{"formula": "RuNiGe4", "sg": "R-3m", "case": "+1% biaxial strain in the (11-20) plane", "xc": "DFT-PBEsol", "density of states within about 0.2 eV of the Fermi level [states/eV per atom]": 0.486, "energy relative to the unstrained cell [meV/atom]": 1.103, "mean in-plane stress, positive in tension [GPa]": 1.254}
{"formula": "LaYH6O6", "sg": "P-6", "xc": "DFT-PBE", "mean electron mass [m_e]": 0.57}